Simulation summary

zircon (ZrSiO4), H in an interstitial position, charge -1, atom: Si with 1 H at 1.61 Å and 4 O at 1.66 to 1.71 Å, 1.6 Å from the defect / r2SCAN meta-GGA / Bader charge of Si (ground state): 3.15 e / change in the Bader charge of Si (from the perfect crystal): -0.04 e
gaseous Ru(C2H4)(CO)4, name: tetracarbonyl(ethylene)ruthenium / ωB97X-D3(BJ) / shortest Ru-C distance (center to ligand): 1.942 Å / longest Ru-C distance (center to ligand): 2.193 Å / smallest C-Ru-C angle: 92 degrees / largest C-Ru-C angle: 173 degrees / smallest C-Ru-C2H4 angle: 87 degrees / largest C-Ru-C2H4 angle: 126 degrees
the gas-phase dissociative ionization e⁻ + NbFCl4 → NbFCl3 + Cl⁺ + 2 e⁻ / ωB97M-V//ωB97X-D3(BJ) (remark: not checked against measurements) / thermochemical threshold energy at 0 K: 15.91 eV
low-density SiO2 glass, one CH4 molecule, lowest-energy solute site in one amorphous cell, centred 3.45 Å from the nearest atom of the solute-free host, minimum solute–host separation r(H–O) = 2.72 Å / PBE0-D3(BJ) on r2SCAN+rVV10 geometries (remark: not checked against measurements; the glass is a bond-switching model) / solution energy (from the free gas, negative if bound): -0.32 eV
a-InGaO (In:Ga = 1:1), In atom (bonded to 6 O; 3.78 Å from the defect) at an O vacancy (charge +2; the missing O was bonded to 2 In and 1 Ga; nearest metals In at 2.1 Å, Ga at 2.5 Å, In at 2.6 Å, In at 3.2 Å and In at 3.3 Å) / r2SCAN meta-GGA (remark: not checked against measurements; a learned potential made the glass; includes a lasting rearrangement of the glass; without the cell's charged background, about 0.2 eV higher per unit of positive charge; with the core hole its sign may differ) / initial-state In 1s binding-energy shift (relative to its element's mean in the defect-free film): -0.48 eV / initial-state In 1s binding-energy shift (relative to the same atom without the defect): -0.29 eV
cubic W (Im-3m), Cl interstitial migration, at the highest-energy saddle point for 3D diffusion, Cl coordinated by 5 W / r2SCAN meta-GGA / Bader charge of Cl: -1.05 e / Bader volume of Cl: 12.4 Å³
cubic Ge (Fd-3m), Ge-site In at the (111) ISF, net charge -1 e / HSE06 on r2SCAN geometries (VASP) (remark: not checked against measurements) / segregation energy (on the site nearest the fault plane, negative if bound): -0.034 eV
the gas-phase dissociation Me2NNH2 → CH3NNH2 + CH3, parent molecule: 1,1-dimethylhydrazine / CCSD(T)//ωB97X-D3(BJ) (remark: not checked against measurements) / bond dissociation energy at 0 K: 2.71 eV
substitutional Ag on one Si site 1.4 Å below the Si-terminated NiSi2(111) surface / RPBE on rescaled rev-vdW-DF2 geometries (remark: the same calculation in rev-vdW-DF2 missed its lab check on pure metals) / substitution energy (Ag taken from solid Ag, Si returned to solid Si): 1.16 eV / segregation energy (from the like site 4.6 Å deep, negative if this site is favored): 0.51 eV
the reaction HN(CH3)2* → N(CH3)2* + H* on N-terminated ε-TaN(10-11) / RPBE//rev-vdW-DF2 (remark: not checked against measurements) / reaction energy (each species adsorbed separately): -0.75 eV
gas-phase dissociative electron attachment e⁻ + SiMe(SiH3) → Si(SiH3) + CH3⁻ / B2GP-PLYP-D3(BJ)//ωB97X-D3(BJ) (remark: not checked against measurements) / thermochemical threshold energy at 0 K: 3.02 eV
cubic Mo (Im-3m), uniaxial tension along [100] superimposed on a constant hydrostatic tensile stress of 2 GPa, other stress components relaxed, stress and strain relative to the hydrostatic state / r2SCAN meta-GGA / distance between the Mo-Mo neighbours that the load stretches most (at 0% tensile strain): 3.159 Å / distance between the Mo-Mo neighbours that the load stretches most (at 1% tensile strain): 3.191 Å / distance between the Mo-Mo neighbours that the load stretches most (at 2.5% tensile strain): 3.238 Å / distance between the Mo-Mo neighbours that the load stretches most (at 5% tensile strain): 3.317 Å / distance between the Mo-Mo neighbours that the load stretches most (at 7.5% tensile strain): 3.396 Å / distance between the Mo-Mo neighbours that the load stretches most (at 10% tensile strain): 3.475 Å
pristine anatase TiO2(101), ordered monolayer of the amine C12H27N (R-NH2 → RNH2*, R = dodecyl), molecular coverage 3.45 nm⁻², 2 per periodic cell / optB88-vdW on rev-vdW-DF2 geometries (remark: not checked against measurements) / reaction energy per molecule (from the uncoated surface and the gas, negative if favourable): -2.57 eV
(2×2)-O_hcp/Ru(0001) at θ_O = 0.25, N atom (in H3N2; bonded to 2 H and N, and to Ru of the surface) of the adsorbed product of the step N2H4 → NHNH2* + H* (N2H4 dissociates at a bond to H), 0.99 nm⁻² coverage / PBEsol ΔSCF on r2SCAN+rVV10 geometries (remark: not checked against measurements; the product may have lower forms) / core-level N 1s binding-energy shift (relative to N bonded to 2 H and N in gaseous N2H4, after adding the adsorbate-free surface's work function): -0.05 eV
gaseous ZrH(NHMe)3, name: hydridotris(methylamido)zirconium / ωB97M-V//ωB97X-D3(BJ) (remark: not checked against measurements) / vertical ionization energy: 8.64 eV / adiabatic ionization energy: 7.77 eV
GaN(0001), with H on three in four of the top Ga atoms / HSE06//r2SCAN+rVV10 (remark: the slab has an unscreened polarization field; a thin slab's edges, which may be those of its other face) / valence band maximum relative to the vacuum level: -7.62 eV / conduction band minimum relative to the vacuum level: -4.25 eV
non-polar orthorhombic (Pbcn) Hf0.5Zr0.5O2 with Ce on 3.12% of the cation sites, stress-free, one quasi-random Zr16Hf15CeO64 cell / r2SCAN+rVV10 / shortest edge of the pseudocubic cell: 4.978 Å / middle edge of the pseudocubic cell: 5.208 Å / longest edge of the pseudocubic cell: 5.680 Å
interstitial oxygen in an m-HfO2(001) stack contacted on both sides by TaN(001) electrodes, 7.5×10¹³ defects/cm² in monoclinic HfO2, 7.5 Å from the electrode's outermost atomic layer at interface 1 / HSE06 hybrid DFT (remark: one site in one model; the defect moves or rebonds away from this site; only one void was searched; not checked against measurements) / formation energy at the electrode's Fermi level (against O2 molecules): -6.17 eV
Sn-on-In substitutional defect near the amorphous HfO2/amorphous In3GaZn2O8 heterointerface, z = 1.5 Å into amorphous In3GaZn2O8, with z = 0 at interface 1 / HISS (remark: one site in one model; shallow levels aren't counted) / stable charge across the gap of amorphous In3GaZn2O8: 1 e
zinc-blende GaAs (F-43m), Ga on As's site, charge -2, atom: Ga with 4 Ga at 2.36 Å, part of the defect / r2SCAN meta-GGA / Bader charge of Ga (ground state): -0.05 e / change in the Bader charge of Ga (from the perfect crystal): -0.72 e
aqueous-phase deprotonation [Hg(NH3)(H2O)5]²⁺ → [Hg(NH3)(OH)(H2O)2]⁺ + H⁺ + 2 H2O / ωB97M-V/SMD//B3LYP-D4 with no outer waters and a literature proton hydration energy (remark: this method missed its lab check; the method's mean absolute error on like measurements is 4.1 log units) / pKa at 25 °C: -4.1 / standard Gibbs energy of reaction at 25 °C: -23.2 kJ/mol
IrAl (Pm-3m), Cl on Al's site / RPBE + defect scattering theory (remark: not checked against measurements; may not be converged with the cell's size; spin-orbit coupling would change it) / residual resistivity in the dilute limit: 17.0 μΩ cm per at.%
one copper atom incorporated on the ruthenium sublattice of RuAl at 2.1 Å below the Al/Ru-terminated (110) face / rev-vdW-DF2 / height of Cu above the clean surface's top atoms: -2.12 Å / displacement of Cu from the lattice site: 0.01 Å / distance from Cu to the nearest Al: 2.62 Å / distance from Cu to the nearest Ru: 2.91 Å / Bader charge of Cu: -0.63 e / largest displacement of a host atom: 0.07 Å
Mo_6 cluster on monolayer WS2, most favorable adsorption geometry found, cluster unreacted with the surface / rev-vdW-DF2 (remark: the same calculation in r2SCAN+rVV10 missed its lab check) / binding energy per atom against isolated adatoms (positive if bound): 3.22 eV / energy per atom relative to the bulk metal: 2.53 eV / binding energy per atom against free atoms (positive if bound): 4.23 eV / energy to split into adsorbed clusters of 4 and 2 atoms: 4.94 eV / energy to split into adsorbed clusters of 3 and 3 atoms: 5.83 eV
amorphous In-Zn oxide (In:Zn = 1:1), In atom (bonded to 5 O; 3.95 Å from the defect) at interstitial H (charge -1; as a hydroxyl; nearest metals Zn at 2.5 Å, Zn at 2.6 Å, Zn at 2.7 Å, In at 2.8 Å and Zn at 3.0 Å) / r2SCAN meta-GGA (remark: such values missed their lab check, which had only other elements; a learned potential made the glass; it may ionize in a larger cell; metals trap two of the electrons, and in HSE06 such forms are almost never as stable as charge +1; includes a lasting rearrangement of the glass) / quadrupole coupling C_Q of ¹¹⁵In: -201 MHz / field-gradient asymmetry η: 0.68
cubic Cu (Fm-3m), unsupported Ø 1.57 nm nanowire with [110] axial orientation, made, 43 atoms per unit cell / PBEsol on rescaled r2SCAN geometries (remark: this method missed its lab check on elements' work functions) / work function: 4.67 eV
a-GaZnO (Ga:Zn = 1:2), O atom (bonded to 1 Ga and 2 Zn; 2.88 Å from the defect) at interstitial H (charge +1; as a hydroxyl; nearest metals Ga at 2.4 Å, Zn at 2.5 Å, Zn at 2.5 Å, Zn at 2.6 Å and Zn at 2.8 Å) / LAK on r2SCAN geometries (remark: such values missed their lab check; a learned potential made the glass; includes a lasting rearrangement of the glass) / quadrupole coupling C_Q of ¹⁷O: 4.46 MHz
B + Lu system (two neutral atoms in free space), lowest state found, E(AB) − E(A) − E(B) / scalar-relativistic MP2 (remark: not checked against measurements) / interaction energy (1.8 Å apart): -0.649 eV
pristine TiN(100), ordered monolayer of the thiol C6H6S (R-SH → RS* + ½ H2, R = phenyl), molecular coverage 4.48 nm⁻², 2 per periodic cell / rev-vdW-DF2 (remark: this kind of calculation missed its lab check; such tilts were far too large) / mean tilt of the tails from the surface normal: 44.5 degrees
β-Si3N4(0001) surface terminated with 6.0 NH2 and 6.0 NH per nm², band of the Si-N stretch of NH2 bonded to Si (mixed with the motion of the slab's own bonds; 2 modes per cell) at the reacting site before the step N-H* + SiMe2(NMe2)2 → N-SiMe2(NMe2)* + HNMe2, 1.5 nm² supercell / GGA-PBEsol (remark: such values missed their lab check in r2SCAN+rVV10) / harmonic wavenumber (intensity-weighted mean): 826 cm-1
MoSi2-type Ti2Pd, r2SCAN-relaxed structure / LAK / ballistic conductance per area (across the (001) plane): 0.558 ×10¹⁵ S/m² / ballistic conductance per area (across the (100) plane): 0.732 ×10¹⁵ S/m² / ballistic conductance per area (across the (110) plane): 0.725 ×10¹⁵ S/m² / ballistic conductance per area (across the (101) plane): 0.714 ×10¹⁵ S/m² / ballistic conductance per area (across the (111) plane): 0.719 ×10¹⁵ S/m²
bare Ru(0001) versus amorphous Si3N4 with 4.3 NH2 and 4.3 NH per nm², initial uptake of bis(ethylcyclopentadienyl)ruthenium after the inhibitor trimethoxy(propyl)silane (100 Pa; a full layer wherever it stays), precursor at 10 Pa / transition-state theory on optB88-vdW//r2SCAN+rVV10 (no better than guessing on published processes) (remark: r2SCAN+rVV10 missed its lab check on sticking probabilities; first steps on ideal surfaces, not a film's selectivity; one patch of a glass that a learned potential made; the slab has a lower form; this approach missed its lab check on selectivity; uptake on Ru(0001) is rough; uptake on Si3N4 is rough) / log10 of the uptake rate on Ru(0001) over that on Si3N4 (150 °C): 3.1 / log10 of the uptake rate on Ru(0001) over that on Si3N4 (250 °C): 2.4 / log10 of the uptake rate on Ru(0001) over that on Si3N4 (350 °C): 2.0